DFT results

Formula & System & Method & Remark & Quadrupole coupling C_Q of ¹⁷O [MHz] & Field-gradient asymmetry η \\
\hline
InGaZnO4 with an amorphous structure & O atom (bonded to 1 Ga and 2 Zn; 3.66 Å from the defect) at interstitial H (charge -1; as a hydroxyl; nearest metals Ga at 2.2 Å, Zn at 2.3 Å, Ga at 2.7 Å, Ga at 2.7 Å and In at 3.0 Å) & r2SCAN meta-GGA & such values missed their lab check; a learned potential made the glass; metals trap two of the electrons, and in HSE06 such forms are almost never as stable as charge +1 & -3.24 & 0.72 \\